Simulation summary

monoclinic Nb₃Zr₂CN₄ (Cm, No. 8), Nb_{Zr} (q = 0) defect (next to 6 N), 30-atom simulation cell, with respect to the elemental phases | DFT-r2SCAN (remark: doubtful: it includes the strain energy of another functional's geometry) | E_form: 1.59 eV
orthorhombic NbPb₂ScO₆ (Amm2, No. 38), Nbᵢ (q = 0) defect, 30-atom simulation cell, with respect to the elemental phases | DFT-PBEsol (remark: doubtful: it includes the strain energy of another functional's geometry) | E_form: 3.72 eV
rhombohedral NaNCO (R3m, No. 160), V_{Na} (q = 0) defect, 32-atom simulation cell, with respect to the elemental phases | rSCAN (remark: doubtful: it includes the strain energy of another functional's geometry) | E_form: 5.25 eV
trigonal TiZrHfN₃ (P3m1, No. 156), V_{N} (q = 0) defect (next to 3 Hf and 3 Ti), 24-atom simulation cell, with respect to the elemental phases | DFT-r2SCAN (remark: doubtful: it includes the strain energy of another functional's geometry) | E_form: 3.53 eV
NaLiSc2Te4 (P4/mmm), neutral Te vacancy (next to 2 Li and 4 Sc), 32-atom cell, from the pure elements | PET-OMAD-S (machine-learned potential) | E_form: 3.00 eV
trigonal HfSSe (P3̄m1, No. 164), V_{Se} (q = 0) defect, 24-atom simulation cell, with respect to the elemental phases | DFT-PBE (remark: doubtful: it includes the strain energy of another functional's geometry) | E_form: 3.40 eV
cubic SnPbNb₆ (Pm3̄, No. 200), V_{Sn} (q = 0) defect, 32-atom simulation cell, with respect to the elemental phases | PET-OMat-S (machine-learned potential) | E_form: 4.15 eV
CdZn3O4 (P3m1), neutral O vacancy (site 3 of 4), 32-atom cell, from the pure elements | DFT-r2SCAN | E_form: 2.13 eV
monoclinic Zn₃Cd₂S₅ (Cm, No. 8), S_{Cd} (q = 0) defect (site 1 of 2), 30-atom simulation cell, with respect to the elemental phases | MACE-MPA-0 (machine-learned potential) | E_form: 2.92 eV
orthorhombic MoNbN₂ (Pmm2, No. 25), Nb_{Mo} (q = 0) defect, 32-atom simulation cell, with respect to the elemental phases | DFT-PBE | E_form: -1.66 eV
BiSb3Se2Te4 (P1), neutral Bi-on-Se antisite (next to 1 Bi and 5 Sb), 30-atom cell, from the pure elements | PBE+D3(BJ) | E_form: 1.46 eV
Nb2OC (Imm2), neutral Nb vacancy (next to 4 C and 2 O), 36-atom cell, from the pure elements | DFT-PBE (remark: doubtful: it includes the strain energy of another functional's geometry) | E_form: 3.54 eV
C15 MgZn2 (Fd-3m), neutral Mg vacancy, 24-atom cell, Mg-rich | DFT-r2SCAN (remark: doubtful: it includes the strain energy of another functional's geometry) | E_form: 1.04 eV
tetragonal Zn₂SeS (P4̄m2, No. 115), S_{Se} (q = 0) defect, 32-atom simulation cell, with respect to the elemental phases | DFT (LDA) | E_form: -0.53 eV
CdZnO2 (P3m1), neutral F interstitial, 36-atom cell, from the pure elements | DFT (LDA) (remark: doubtful: it includes the strain energy of another functional's geometry) | E_form: -1.61 eV
rhombohedral perovskite CrLaO₃, V_{Cr} (q = 0) defect, 30-atom simulation cell, with respect to the elemental phases | DFT-PBE | E_form: 3.92 eV